Simulation summary

compound & symmetry & method & remark & Debye velocity vD [km s⁻¹] & highest acoustic velocity v_max over all propagation directions [km s⁻¹] & minimum sound velocity over all directions [km s⁻¹] & acoustic impedance Z (polycrystal) [MRayl] & minimum lattice thermal conductivity at 300 K (Cahill model) [W/(m·K)] \\
\hline
intermetallic Zr2VAl3 & P6_3/mmc, No. 194 & DFT (r2SCAN) & metallic, and in good metals electrons carry most of the heat & 4.78 & 7.15 & 4.20 & 34.2 & 1.07 \\